First-principles data

1. O_i near the a-HfO2/a-InGaZn4O7 interface, depth of 4.0 Å in amorphous InGaZn4O7 from interface 2, 1 O neighbor(s) in charge state +2, 4 Zn neighbor(s) in charge state -2: HISS (remark: one site in one model; not converged with the cell's size; the same calculation in HSE06 missed its lab check) effective Hubbard correlation energy U of the defect at charge +1 0.14 eV, effective Hubbard correlation energy U of the defect at charge 0 1.11 eV
2. substitutional C on the Si site near the interface of SiO2 on the polar faces of 4H-SiC, model 3, SiO2 on carbon-face (000-1) 4H-SiC, site in the SiC 1.6 Å away from interface 2, with 4 nearest-neighbour C: hybrid DFT (HSE06) (remark: one site in one model; includes a wider rearrangement of the stack; this method missed its lab check) effective Hubbard correlation energy U of the defect at charge -1 -0.92 eV
3. O_i near the a-Al2O3/a-InGaZn4O7 interface, amorphous Al2O3 layer, 0.1 Å away from interface 1, bonded to 2 oxygen when the charge is +2, and to 2 aluminum and 3 zinc when it is -2: HISS (remark: one site in one model; the defect moves or rebonds away from this site; not converged with the cell's size; its depth differs with its charge; the same calculation in HSE06 missed its lab check) effective Hubbard correlation energy U of the defect at charge 0 1.15 eV
4. gallium vacancy in the vicinity of the interface between a pseudomorphic Al0.25Ga0.75N layer and GaN(0001), interface 2: N-polar GaN(000-1) in contact with Al0.25Ga0.75N, site 1.0 Å into Al0.25Ga0.75N with 4 N neighbours: HISS (remark: one site in one model; a broken-symmetry spin state; the same calculation in HSE06 missed its lab check) effective Hubbard correlation energy U of the defect at charge 0 0.20 eV
5. arsenic vacancy near the interface of (110)-oriented In0.5Ga0.5As with Al2O3, 5.0 Å into the In0.5Ga0.5As from interface 1, the upper (110) face of In0.5Ga0.5As against Al2O3, site bonded to 2 Ga + 2 In: DFT (r2SCAN) (remark: one site in one model; includes a wider rearrangement of the stack; the same calculation in HSE06 missed its lab check) effective Hubbard correlation energy U of the defect at charge 0 -0.41 eV
6. interstitial O near the interface of monoclinic HfO2(001) on amorphous SiO2, 6.3 Å into the monoclinic HfO2 from interface 1, bonded to 3 Hf + 1 O at charge +2, bonded to 3 Hf at charge -2: TASK (remark: one site in one model; the same calculation in HSE06 missed its lab check) effective Hubbard correlation energy U of the defect at charge +1 -0.41 eV, effective Hubbard correlation energy U of the defect at charge 0 1.43 eV
7. an O vacancy near the interface of orthorhombic Hf0.5Zr0.5O2(100) on amorphous Al2O3, 4.2 Å into the amorphous Al2O3 from interface 1, at a site bonded to 3 Al: HISS (remark: one site in one model; not converged with the cell's size; a lower structure may be missing; the same calculation in HSE06 missed its lab check) effective Hubbard correlation energy U of the defect at charge +1 -0.12 eV
8. V_Ga near the interface of SiO2 on the polar faces of GaN, interface 1: Ga-polar GaN(0001) against SiO2, site 5.9 Å into GaN with 4 N neighbours: TASK (remark: one site in one model; the defect moves or rebonds away from this site; not converged with the cell's size; an unsure charge correction; a broken-symmetry spin state; the same calculation in HSE06 missed its lab check) effective Hubbard correlation energy U of the defect at charge +2 -1.01 eV
9. interstitial H near the interface of amorphous ZrO2 on amorphous Al2O3, 1.9 Å into the amorphous ZrO2 from interface 2, bonded to 1 O at charge +1, bonded to 2 Zr at charge -1: TASK (remark: one site in one model; the H stays a proton, with its electrons on the stack's own atoms; the same calculation in HSE06 missed its lab check) effective Hubbard correlation energy U of the defect at charge 0 -1.03 eV
10. O_i near the a-HfO2/a-Al2O3 interface, 3.2 Å inside amorphous HfO2 from interface 2, 1×Al + 1×Hf + 1×O bonding in charge state +2, 1×Al + 2×Hf in charge state -2: hybrid DFT (HSE06) (remark: one site in one model; includes a wider rearrangement of the stack; not converged with the cell's size; its depth differs with its charge; this method missed its lab check) effective Hubbard correlation energy U of the defect at charge +1 0.64 eV
11. O_i near the a-HfO2/a-In2O3 interface, site 2.4 Å deep on the a-HfO2 side of interface 1, coordination 1 Hf + 2 O for q = +2, 2 Hf + 2 In for q = -2: DFT (r2SCAN) (remark: one site in one model; the defect moves or rebonds away from this site; the same calculation in HSE06 missed its lab check) effective Hubbard correlation energy U of the defect at charge 0 0.83 eV, effective Hubbard correlation energy U of the defect at charge -1 -0.58 eV
12. N_i near the SiO2/Si3N4 interface, 1.1 Å into amorphous SiO2 from interface 2, bonded to 1 N + 1 Si at charge +1 and to 3 Si at charge -3: TASK (remark: one site in one model; includes a wider rearrangement of the stack; the defect moves or rebonds away from this site; not converged with the cell's size; the same calculation in HSE06 missed its lab check) effective Hubbard correlation energy U of the defect at charge -1 2.58 eV
13. nitrogen vacancy near the interface of (0001)-oriented GaN with Al2SiO5, interface 2: N-polar GaN(000-1) against Al2SiO5, site 6.2 Å into GaN with 4 Ga neighbours: TASK (remark: one site in one model; the same calculation in HSE06 missed its lab check) effective Hubbard correlation energy U of the defect at charge +2 -0.22 eV, effective Hubbard correlation energy U of the defect at charge +1 2.76 eV, effective Hubbard correlation energy U of the defect at charge 0 0.06 eV
14. arsenic vacancy near the interface between HfO2 and In-terminated InAs(001), at 8.1 Å into InAs off interface 1, the cation-terminated InAs (001) upper face bordering HfO2, with bonds to 4 In: hybrid DFT (HSE06) (remark: one site in one model; this method missed its lab check) effective Hubbard correlation energy U of the defect at charge +2 -0.57 eV, effective Hubbard correlation energy U of the defect at charge +1 0.98 eV, effective Hubbard correlation energy U of the defect at charge 0 -0.19 eV, effective Hubbard correlation energy U of the defect at charge -1 0.61 eV
15. interstitial H near the interface of SiO2 on relaxed Si0.75Ge0.25(001), 0.2 Å into the Si0.75Ge0.25 from interface 1, bonded to 2 Si at charge +1, bonded to 1 Si at charge -1: DFT (r2SCAN) (remark: one site in one model; its depth differs with its charge; the same calculation in HSE06 missed its lab check) effective Hubbard correlation energy U of the defect at charge 0 -0.33 eV
16. As vacancy in the interfacial region of pseudomorphic In0.5Al0.5As on In0.5Ga0.5As(001), at a depth of 2.2 Å in the In0.5Al0.5As from interface 1, with 2 Al + 2 In as nearest neighbors: TASK (remark: one site in one model; the same calculation in HSE06 missed its lab check) effective Hubbard correlation energy U of the defect at charge +2 -0.52 eV, effective Hubbard correlation energy U of the defect at charge +1 1.60 eV, effective Hubbard correlation energy U of the defect at charge 0 -0.24 eV